Simulation summary

When the lanthanum yttrium aluminum oxide LaYAl2O6 (#51) (Pmma atomic arrangement with 33% mixed pairs) is calculated with DFT (PBEsol), the total energy with respect to the Imm2-ordered phase is 1.413 meV/atom.
When the magnesium cadmium zinc oxide MgCd2Zn2O5 (#1) (P1 ordered phase) is calculated with SevenNet-l3i5+D3(BJ) (machine-learned potential), the total energy with respect to the Imm2-ordered phase is 4.306 meV/atom.
We ran hybrid DFT (HSE06) on the potassium sodium copper sulfide KNaCu2S2 (#51) (Cm atomic arrangement with 57% mixed pairs) (remark: doubtful: it includes the strain energy of another functional's geometry) and found that its total energy with respect to the Imm2-ordered phase is 0.935 meV/atom.
When SnPb2STe2 (#15) is calculated with MS1 (remark: doubtful: it includes the strain energy of another functional's geometry), the total energy with respect to the Imm2-ordered phase is 0.766 meV/atom.
We ran DFT (r2SCAN) on Cd2HgMg2S4Se (#5) (C2 atomic arrangement with 61% mixed pairs) and found that its total energy with respect to the Imm2-ordered phase is 6.510 meV/atom.
When Hg3S2Te (Cm) is calculated with DFT (r2SCAN), the total energy with respect to the Imm2-ordered phase is 0.000 meV/atom.
We ran hybrid DFT (HSE06) on YSc2In2N5 (Immm) (remark: doubtful: it includes the strain energy of another functional's geometry) and found that its total energy with respect to the Imm2-ordered phase is 11.92 meV/atom.
When W2SSe3 (#12) is calculated with DFT (LDA) (remark: doubtful: it includes the strain energy of another functional's geometry), the total energy with respect to the Imm2-ordered phase is 0.239 meV/atom.
We ran DFT (r2SCAN) on BiSb3Te6 (C2/m) (C2/m order with 47% unlike pairs) (remark: doubtful: it includes the strain energy of another functional's geometry) and found that its total energy with respect to the Imm2-ordered phase is 5.282 meV/atom.
When the indium palladium bismuth antimonide InPd4BiSb2 (#1) is calculated with BEEF-vdW (remark: doubtful: it includes the strain energy of another functional's geometry), the total energy with respect to the Imm2-ordered phase is -9.252 meV/atom.
When Cd3S2Te (#9) is calculated with DFT (LDA) (remark: doubtful: it includes the strain energy of another functional's geometry), the total energy with respect to the Imm2-ordered phase is -1.230 meV/atom.
We ran DFT (r2SCAN) on Pb2CdS2Se (#71) and found that its total energy with respect to the Imm2-ordered phase is 5.549 meV/atom.